First-principles data

Task: estimate the DFT (PBEsol) result for a neutral Mg monovacancy (V<sub>Mg</sub>) in Mg<sub>3</sub>Rh<sub>3</sub>Ge [R-3m, rhombohedral] (28 atoms per supercell, pure elements as reference).
Answer: formation enthalpy 2.5 eV

Q: What does HSE06 hybrid DFT give for a neutral Sb monovacancy (V<sub>Sb</sub>) (site 4 of 4) in GaAl<sub>3</sub>Sb<sub>4</sub> [Cc, monoclinic] (32 atoms per supercell, pure elements as reference) (remark: doubtful: it includes the strain energy of another functional's geometry)?
A: The formation enthalpy is 3.9 eV.